| compound | symmetry | functional | total magnetic moment per atom [μ_B/atom] |
|---|---|---|---|
| As4Se3 | Pnma | r2SCAN+D4 | 0.00 |